Calculated properties

compound; symmetry; system; method; remark; result; experimental value
costibite cobalt antimony sulfide; -; neutral Sb-on-Co antisite (Sb(Co)), 24-atom supercell, elemental reference states; r2SCAN; doubtful: it includes the strain energy of another functional's geometry; defect formation energy 4.63 eV; -
orthorhombic NiPt2Fe(110); No. 47; 4.3 Å slab; optB88-vdW; -; net moment 1.15 μB per atom; -
orthorhombic Nb2GeS(010); No. 44; 3.5 Å slab; PBEsol; -; surface energy 2.10 J/m²; -
ordered Ga0.2Al0.8; -; (001) slab, slab thickness ca. 12 Å, Miller indices {311} referred to the underlying cubic lattice; LDA; doubtful; density of states within about 0.2 eV of the Fermi level 0.336 states/eV per atom; -
NiFe; P-6m2; (11-20) surface, 4.9 Å film; r2SCAN; -; work function 4.23 eV; -
B2 ScAg(110); -; 14.4 Å slab; PBEsol; -; computed band gap 0.00 eV; -
orthorhombic cesium oxide; No. 58; -; PBEsol+D3; doubtful: it relaxed to a cell whose proportions differ from the given one's by over 8%; computed band gap 1.39 eV; Cs2O (R-3m): band gap 2.0 eV (approximate)
CdI2-type hafnium disulfide; -; -; PET-MAD-S 1.6 (machine-learned potential); doubtful: it includes the strain energy of another functional's geometry; energy of formation -1.83 eV per atom; -